Formula  Symmetry  System  Functional  Result
2H-SiC  -  -1.5% (0001) biaxial strain  GFN1-xTB (tight binding)  lowest zone-center optical phonon frequency (negative if imaginary) 235.1 cm-1
rhombohedral ordered YSc0.5In0.5N2  R3m  sheared by +2.25% between the [1-100] and [0001] axes  DFT-PBEsol  ⟨d_NN⟩ 2.323 angstrom; d_min(Sc–first shell) 2.257 angstrom; largest Sc–ligand distance in the first coordination shell 2.356 angstrom
tetragonal GeBi2S2Te2  I-4m2  -  DFT-PBEsol  D_calc 7.063 g/cm³; ⟨d_NN⟩ 2.807 angstrom; lattice parameter a 5.913 angstrom; lattice parameter c 10.89 angstrom; average Bi-site bond length (6 nearest neighbors) 2.972 angstrom
rhombohedral ZnSiPAs  R3m  -  PET-OMat-S (machine-learned potential)  lowest zone-center optical phonon frequency (negative if imaginary) 77.70 cm-1